First-principles data

dissociation of adsorbed Al(CH<sub>3</sub>CH(CH<sub>2</sub>)CH<sub>3</sub>)Cl into adsorbed AlCl and CH<sub>3</sub>CH(CH<sub>2</sub>)CH<sub>3</sub> on Al-terminated Al<sub>3</sub>Ti(110) by optB88-vdW//rev-vdW-DF2 (remark: this method puts whole depositions too far uphill) → ΔE<sub>r</sub> (each adsorbed species calculated separately) 0.48 eV
gas-phase reaction BCl<sub>3</sub> + CH<sub>3</sub>OH → BCl<sub>2</sub>OCH<sub>3</sub> + HCl by CCSD(T)//ωB97X-D3(BJ) → molar reaction enthalpy Δ<sub>r</sub>H at T = 298 K -69.9 kJ/mol
the reaction SiH4* → SiH3* + H* on Si-terminated C54-TiSi2(111) precovered with 8.8 Si per nm², 1.36 nm² cell by harmonic transition-state theory on RPBE//rev-vdW-DF2 → log10 of the backward rate constant in site⁻¹ s⁻¹ at 300 °C and unit coverages 0.1, reactive sticking coefficient at 300 °C (log10) -11.7
amorphous SiO<sub>2</sub> with 4.1 OH/nm², reaction O-[C5H13O2Si]* + Ru(EtCp)(dmpd) → O-Ru(EtCp)* + [C5H13O2Si]dmpd (Ru(EtCp)(dmpd) = (2,4-dimethylpentadienyl)(ethylcyclopentadienyl)ruthenium) at a full inhibitor layer of trimethoxy(propyl)silane (bound by Si(nPr)(OMe)3 + H* → SiC5H13O2* + CH4O; 2.8 per nm²), 1.45 nm² surface unit cell, gas-phase pressure of 10 Pa by transition-state theory on ωB97M-V//r²SCAN+rVV10 (remark: not checked against measurements; a structure isn't fully relaxed; from a constrained structure, not a true saddle; one patch of a glass that a learned potential made; the slab has a lower form; with estimated vibrations) → log10 of the first-order rate constant for reaction of the adsorbed species, in s⁻¹, at 250 °C -39.7
amorphous Al2O3 with 7.2 OH per nm², reaction O-H* + MoOCl4 → O-MoOCl3* + HCl, 1.11 nm² cell, gas at 10 Pa by transition-state theory on r²SCAN+rVV10 (remark: this method missed its lab check on sticking probabilities; one patch of a glass that a learned potential made; other bonds change too; the slab has a lower form) → log10 of the reverse rate constant in s⁻¹ at 250 °C 8.3, log10 of the reaction probability per impingement at T = 250 °C 0.0
bare wurtzite ZnO(10-10), reaction Zn* + TiCl4(g) → [1 Ti in Zn's place, with 2 Cl adsorbed]* + ZnCl2(g) at a top Zn atom (originally bonded to 3 O), 1.34 nm² cell by RPBE//r²SCAN+rVV10 (remark: not checked against measurements) → energy change of the conversion reaction -2.15 eV
clean (110)-oriented RuAl surface, surface Ru atom (bonded to H, 6 Al and 4 Ru, and to Al of the adsorbate; 0.1 Å above the adsorbate-free surface's top heavy atom) beside intact adsorbed AlHMe2, coverage = 1.00/nm2 by r²SCAN+rVV10 (remark: partly dissociated, with a bond stretched by over 18%; at best metastable, as a reacted form is lower) → length of the Ru–H bond 1.66 angstrom, shortest Ru–Al bond length 2.56 angstrom, length of the longest ruthenium–aluminum bond 2.67 angstrom, shortest Ru–Ru bond 2.94 angstrom, d<sub>max</sub>(Ru–Ru) 3.10 angstrom, surface–adsorbate Ru–Al bond length 2.56 angstrom
polar orthorhombic zirconium dioxide, Ni<sub>Zr</sub> defect by r²SCAN → unpaired-electron count n<sub>unp</sub> at a net charge of +2 0.0, unpaired-electron count n<sub>unp</sub> at a net charge of +1 1, unpaired-electron count n<sub>unp</sub> at a net charge of 0 0.0, unpaired-electron count n<sub>unp</sub> at a net charge of -1 1, unpaired-electron count n<sub>unp</sub> at a net charge of -2 2, unpaired-electron count n<sub>unp</sub> at a net charge of -4 0.0
a free-standing (101) film of 6 cation layers cut from rutile (P42/mnm) TiO2, 2×1 cell, with 2 HF taken up on each face per 50 Å² cell by r²SCAN+rVV10 (remark: not checked against measurements) → surface stress along the 9.17 Å cell edge (tensile positive) -0.34 N/m, surface stress f<sub>⊥</sub> (perpendicular to the 9.17 Å cell edge, positive for tension) 0.01 N/m, unsigned shear surface stress along the cell's 9.17 Å side 0.03 N/m
aluminum nitride, H<sub>i</sub> defect, charge 0, spin 1/2, about C3v symmetry, nucleus: Al with 4 N at 1.89 to 1.92 Å and 1 H at 1.97 Å, 1.97 Å from the atom with the most spin, mean of 3 alike by HSE06 (remark: this charge is never the stable one) → ²⁷Al quadrupolar coupling constant 2.59 MHz, quadrupole asymmetry parameter 0.15, spin-up minus spin-down electron count in the atom's Voronoi cell 0.004 electrons, integrated s spin density inside the atomic PAW sphere -0.001 electrons, spin-up minus spin-down p occupation in the atom's PAW sphere -0.003 electrons, integrated d spin density inside the atomic PAW sphere 0.007 electrons
gaseous CoHCl, name: chlorohydridocobalt by binary-encounter-Bethe (BEB) theory on Hartree-Fock orbitals with an ωB97M-V threshold (remark: not checked against measurements; Hartree-Fock's electronic state may differ from DFT's) → electron-impact TICS at 100 eV 6.59 Å², electron-impact TICS at 200 eV 5.35 Å², electron-impact TICS at 500 eV 3.31 Å², electron-impact TICS at 1000 eV 2.07 Å²
single Co adatom on Cu(100) with Al in a quarter of its top layer by transition-state theory on r²SCAN+rVV10 (remark: not checked against measurements; a lower route may have been missed; the added element's arrangement is assumed; the prefactor is assumed, and may be tenfold off) → surface exchange rate per path for the adatom at 25 °C 0.00023 s⁻¹, surface exchange rate per path for the adatom at 100 °C 0.42 s⁻¹, surface exchange rate per path for the adatom at 250 °C 2200 s⁻¹, surface exchange rate per path for the adatom at 400 °C 260000 s⁻¹
gas-phase reaction HN(CH3)2 + Si(OCH3)(OSiH3)3 → CH3OH + Si(OSiH3)3(N(CH3)2), second reactant: a molecular model of a methoxy group; surface modeled: silica by transition-state theory with Eckart tunneling on ωB97M-V//ωB97X-D3(BJ) (remark: not checked against measurements) → log10(k<sub>∞</sub>/cm³ molecule⁻¹ s⁻¹) at 100 °C -30.0, log10(k<sub>∞</sub>/cm³ molecule⁻¹ s⁻¹) at 200 °C -27.3, log10(k<sub>∞</sub>/cm³ molecule⁻¹ s⁻¹) at 300 °C -25.5, log10(k<sub>∞</sub>/cm³ molecule⁻¹ s⁻¹) at 400 °C -24.2
surface reaction CH<sub>2</sub>C(CH<sub>2</sub>)CH<sub>2</sub>O(ads) + O(ads) → CH<sub>2</sub>C(CH<sub>2</sub>)CHO(ads) + OH(ads) on Ru(10-11) by optB88-vdW//rev-vdW-DF2 (remark: not checked against measurements) → ΔE<sub>r</sub> (each adsorbed species calculated separately) 0.06 eV
gas-phase ligand exchange via proton transfer TaF<sub>5</sub> + (CH<sub>3</sub>)<sub>3</sub>CNH<sub>2</sub> → Ta((CH<sub>3</sub>)<sub>3</sub>CNH)F<sub>4</sub> + HF by ωB97X-D3(BJ) → activation entropy at 298 K and 1 bar relative to the separated reactants on the singlet surface -160.0 J/(mol K), ZPVE term in the enthalpy barrier for the singlet channel with respect to infinitely separated reactants -2.6 kJ/mol
Cl atom elimination from MoHCl<sub>4</sub> upon gas-phase electron capture to leave the MoHCl<sub>3</sub>⁻ anion by CCSD(T)//ωB97X-D3(BJ) (remark: not checked against measurements; a large triples correction) → thermodynamic energy threshold E<sub>thr</sub> at 0 K -0.21 eV
surface reaction Co(CH<sub>3</sub>NC(CH<sub>2</sub>)NCH<sub>3</sub>)(ads) → Co(ads) + CH<sub>3</sub>NC(CH<sub>2</sub>)NCH<sub>3</sub>(ads) on CoSi<sub>2</sub>(111) (Si termination) by RPBE//rev-vdW-DF2 (remark: no saddle was found on the path) → energy barrier of the proposed pathway from the adsorbed reactant 0.10 eV
gas-phase reaction GaMe2(CH2Ph) → GaMe2 + CH2Ph by a collision-limit estimate on r²SCAN-D4//PBE0-D3(BJ) (remark: not checked against measurements) → log10(k∞,max/s⁻¹) at 200 °C -7.5, log10(k∞,max/s⁻¹) at 300 °C -2.8, log10(k∞,max/s⁻¹) at 400 °C 0.5
near-interfacial V_O in an amorphous Al<sub>2</sub>O<sub>3</sub>/InGa<sub>3</sub>Zn<sub>2</sub>O<sub>8</sub> bilayer, both layers amorphous, within a-Al<sub>2</sub>O<sub>3</sub>, 4.2 Å beyond interface 1, first shell of 4 Al by HSE06 (remark: one site in one model; one charge is only metastable; a lower structure may be missing; this method missed its lab check; includes rebonding) → ΔQ (+2/0) 14.5 amu^½ Å
amorphous InGaZnO4 (cooled at 270 K/ps), Zn atom (bonded to 4 O at 1.89 to 2.22 Å), defect-free, quenched sample 5 by LAK on r²SCAN geometries (remark: such values missed their lab check; a learned potential made the glass) → QCC C_Q for Zn-67 43.4 MHz
single Ta atom on Se-deficient freestanding monolayer 1H-WSe<sub>2</sub>, one Se atom removed from the top surface by RPBE on r²SCAN+rVV10 geometries (remark: the same calculation in r2SCAN+rVV10 missed its lab check) → E<sub>b</sub> at the lowest-energy site, relative to the free atom (positive = bound) 5.09 eV, relative energy of the permeation transition state (reference: isolated atom) -0.84 eV, most favourable site energy, adatom on the perfect sheet taken as zero -3.90 eV, energy relative to an adatom on the pristine sheet at the transition state for passing through 0.35 eV
monoclinic (P21/c) Hf<sub>0.5</sub>Zr<sub>0.5</sub>O<sub>2</sub> where Al and Sc occupy 6.25% and 6.25% of the cation sites and compensating vacancies occupy 3.12% of the O sites, fully relaxed, single Hf<sub>14</sub>Zr<sub>14</sub>Al<sub>2</sub>Sc<sub>2</sub>O<sub>62</sub> SQS by HSE06 on r²SCAN+rVV10 geometries (remark: not checked against measurements) → calculated energy band gap (counting any defect levels) 5.25 eV
two-atom system of uncharged P and Cs in free space, lowest state identified, atoms colliding head-on, vs. initial relative kinetic energy by scalar-relativistic ωB97M-V (remark: not checked against measurements) → r<sub>min</sub> at 1000 eV 0.577 angstrom, r<sub>min</sub> at 3000 eV 0.3865 angstrom
dimerized Si(100) (2×1) carrying 0.8 Cl atoms/nm² on former H sites of an adlayer of one H per dimer atom, recoil ejection of SiCl from the surface, 1.18 nm² cell, 0 K, one simulation of a 9.692 eV kick along the outward normal to the whole SiCl unit, which is anchored by 3 Si-Si bonds and whose Si sits 1.94 Å below the top atom by r²SCAN molecular dynamics → peak force opposing SiCl ejection 4.61 eV/Å, vertical displacement of SiCl at maximum force 1.17 angstrom, SiCl exit angle relative to the normal as it clears the surface 42 degrees, in-plane centre-of-mass kinetic energy of the SiCl group as it comes free 0.43 eV, rotational and vibrational kinetic energy of SiCl on leaving the surface 0.65 eV, kinetic energy E<sub>k</sub> of the slab as the SiCl comes free of the surface 0.95 eV